First-principles data

Calculations on Ru replacing Ir (RuIr) (next to 6 Ir, 4 Mg and 4 Zr) in MgZr2Ir3 in P4/mmm (substituted fraction x = 1/12) with GGA-PBEsol yield a substitutional energy of 0.39 eV. With r²SCAN, we obtain for YPt2Al (10-10) in P6_3/mmc (7.5-Å-thick slab) a workfunction of 3.74 eV. With GGA-PBEsol, we obtain for TiTaMnIr (110) in F-43m (4.3-Å-thick slab) a magnetization M of 0.00 μ_B/atom. Calculations on Ir replacing Ag (IrAg) in monoclinic Ag2CO3 (25% Ir doping) with r2SCAN+rVV10 yield a calculated energy gap between occupied and unoccupied states of 0.000 eV. Calculations on In2GaSe3 in C2/m with TASK yield a calculated maximum gap around the Fermi energy of 1.800 eV and a calculated energy gap between occupied and unoccupied states of 1.800 eV. With LDA, we obtain for a neutral vacant Nb site (VNb) (site 3 of 3) in Hf3TaNb3C7 in Cm (pure-element reservoirs, 42-atom supercell) (remark: doubtful: it includes the strain energy of another functional's geometry) a defect formation energy of 8.03 eV. Calculations on a neutral Al antisite on the Ga site (AlGa) in RuGa2Al6 in P31m (pure-element reservoirs, 27-atom supercell) with TPSS (remark: doubtful: it includes the strain energy of another functional's geometry) yield a defect formation energy of 0.28 eV. Calculations on InSbS in Cm with SevenNet-l3i5+D3(BJ) (machine-learned potential) yield a ΔHf of -0.34 eV/atom. Calculations on the (100) surface of Ca2Rh2Sb in C2/c (4.8 Å film) with optPBE-vdW yield a calculated energy band gap of 0.00 eV. With r2SCAN+rVV10, we obtain for InCdTiCl6 in P312 a largest local magnetic moment (spin contribution) of 0.875 μ_B. Calculations on neutral H in an interstitial position (H_i) in Hf2Se3 in R-3 (supercell of 30 atoms) with r2SCAN-L yield an electronic DOS in a window of about ±0.4 eV centered on the Fermi energy of 0.406 states/eV per atom. With r²SCAN, we obtain for ZrPd2Sb in P63/mmc a lattice parameter a of 4.449 Å and a cell length c of 8.725 Å.